We ran r2SCAN molecular dynamics on one impact of a neutral 25 eV Ar atom on Cl/Si0.5Ge0.5(100)-(2×1) at a coverage of 1 Cl per dimer atom (incident along the normal, aimed at a point 0.1 Å from the highest atom, which is Cl, on a line that passes 0.10 Å from Cl 2.0 Å above the top and 0.75 Å from Ge at the top, slab at 0 K, depths below the host's highest atom, negative above it) (remark: one trajectory, not a mean) and found that its distance of the incident particle from the nearest target atom 1.2 fs into the simulation is 3.67 Å, its distance of the incident particle from the nearest target atom 7.1 fs into the simulation is 3.02 Å, its distance of the incident particle from the nearest target atom 13 fs into the simulation is 2.38 Å, its distance of the incident particle from the nearest target atom 19.3 fs into the simulation is 1.79 Å, its distance of the incident particle from the nearest target atom 25.9 fs into the simulation is 1.58 Å and its distance of the incident particle from the nearest target atom 38.2 fs into the simulation is 2.24 Å.